First-principles data

β-Si₃N₄(0001) surface with 6.0 NH₂ and 6.0 NH groups per nm², surface N atom (bonded to 2 Si, and to Hf of the adsorbate; 1.5 Å below the adsorbate-free surface's top heavy atom) beside the adsorbed product of the step Hf-N-H* + SiH2Cl2 → Hf-N-SiH2Cl* + HCl (earlier: HfCl4 binds at N-H and loses Cl as HCl, then NH3 replaces the grafted group's Cl with NH2, releasing HCl (three times)), coverage 0.67 per nm² / PBEsol ΔSCF on r2SCAN+rVV10 geometries (remark: its lab check passed, but had no case like this; the product may have lower forms) / core-level N 1s binding energy (from the vacuum level of the adsorbate-free surface, calibrated to one measured line) 399.85 eV / core-level N 1s binding-energy shift (relative to the substrate's own line) -0.71 eV
am-SiO₂ with a surface OH concentration of 4.1 per nm², N atom (in a molecule with no bond to the surface; bonded to 3 C; accepting an H bond from O) of intact adsorbed NEt3, coverage 0.69 per nm² / r2SCAN ΔSCF on r2SCAN+rVV10 geometries (remark: its lab check passed, but had no case like this; one small patch, and a learned potential made the glass; the surface is metastable, as it has a lower form; at best metastable, as a reacted form is lower) / core-level N 1s binding energy (from the vacuum level of the adsorbate-free surface, calibrated to one measured line) 404.83 eV